First-principles data

According to PBEsol+D3, the (10-10) surface of LaAg3Sb2 (space group P-3m1) (12.0 Å film) (remark: doubtful) has a work function Φ of 4.07 eV.
According to DFT-PBEsol, the (11-20) surface of ScPdGa (space group P-6m2) (6.5 Å film) has a work function Φ of 4.39 eV.